Crystal & Symmetry & Case & Functional & Remark & Result \\
\hline
NaMgBO3 & C2/c & -0.5% uniaxial strain along [100] & PBEsol & doubtful & hole mass (harmonic mean over directions) 1.671 m_e \\
Zn2SnSiO6 & R3 & +3% biaxial strain in the (11-20) plane, other dimensions held & LDA & - & hole mass (harmonic mean over directions) 2.281 m_e; energy relative to the unstrained cell 25.35 meV/atom; mean in-plane stress, positive in tension 13.00 GPa \\
HfSnS2Se2 & P3m1 & -3% biaxial strain in the (0001) plane & GLLB-SC & - & hole mass (harmonic mean over directions) 0.393 m_e \\
MgLaLuS4 & I4mm & - & vdW-DF-C09 & - & hole mass (harmonic mean over directions) 0.738 m_e \\